{"formula": "gas-phase ion-pair formation e⁻ + CNMe → CN⁻ + CH3⁺ + e⁻", "case": "parent molecule: methyl isocyanide", "xc": "ωB97M-V//ωB97X-D3(BJ)", "remark": "not checked against measurements", "thermochemical onset at 0 K [eV]": 10.11}
{"formula": "gas-phase dissociative electron attachment e⁻ + In(MeCp)Me2 → In(MeCp)Me⁻ (rearranged) + CH3", "xc": "PBE0-D3(BJ)//ωB97X-D3(BJ)", "remark": "not checked against measurements", "thermochemical onset at 0 K [eV]": 0.75}
{"formula": "gas-phase EI fragmentation RuH₂(CO) + e⁻ → [RuH(CO)]⁺ + H + 2e⁻", "xc": "ωB97M-V//ωB97X-D3(BJ)", "remark": "not checked against measurements", "thermochemical onset at 0 K [eV]": 10.73}
{"formula": "gas-phase ion-pair formation e⁻ + LaMeCl2 → LaCl2⁺ + CH3⁻ + e⁻", "xc": "B2GP-PLYP-D3(BJ)//ωB97X-D3(BJ)", "remark": "not checked against measurements", "thermochemical onset at 0 K [eV]": 8.66}
{"formula": "reaction SiCl₃(NiPr₂)(g) + e⁻ → SiCl₂(NiPr₂)⁻(g) + Cl(g)", "xc": "PBE0-D3(BJ)//ωB97X-D3(BJ)", "remark": "not checked against measurements", "thermochemical onset at 0 K [eV]": 2.47}
{"formula": "the gas-phase ion-pair formation e⁻ + GaF2Br → GaFBr⁺ + F⁻ + e⁻", "xc": "ωB97M-V//ωB97X-D3(BJ)", "remark": "not checked against measurements", "thermochemical onset at 0 K [eV]": 10.17}
{"formula": "ion-pair production in the gas phase (e + BClI → BI⁺ + Cl⁻ + e)", "xc": "PBE0-D3(BJ)//ωB97X-D3(BJ)", "remark": "not checked against measurements", "thermochemical onset at 0 K [eV]": 9.53}
{"formula": "Cl⁺ fragment ion production via e⁻ + LaOCl → LaO + Cl⁺ + 2e⁻ in the gas phase", "xc": "CCSD(T)//ωB97X-D3(BJ)", "remark": "not checked against measurements", "thermochemical onset at 0 K [eV]": 17.69}
{"formula": "ion-pair production in the gas phase (e + Y(SiH₃)Cl₂ → Y(SiH₃)Cl⁺ + Cl⁻ + e)", "xc": "PBE0-D3(BJ)//ωB97X-D3(BJ)", "remark": "not checked against measurements", "thermochemical onset at 0 K [eV]": 8.10}
{"formula": "gas-phase electron-impact dissociative ionization TaF₅(C₂H₄) + e⁻ → C₂H₄⁺ + TaF₅ + 2e⁻", "xc": "ωB97M-V//ωB97X-D3(BJ)", "remark": "not checked against measurements", "thermochemical onset at 0 K [eV]": 10.69}
{"formula": "gas-phase electron-impact dissociative ionization TaF₅(CO) + e⁻ → CO⁺ + TaF₅ + 2e⁻", "xc": "ωB97M-V//ωB97X-D3(BJ)", "remark": "not checked against measurements", "thermochemical onset at 0 K [eV]": 14.60}
{"formula": "gas-phase EI fragmentation C₂F₃ + e⁻ → [CF₂C]⁺ + F + 2e⁻", "case": "parent molecule: trifluorovinyl radical", "xc": "CCSD(T)//ωB97X-D3(BJ)", "remark": "not checked against measurements", "thermochemical onset at 0 K [eV]": 15.21}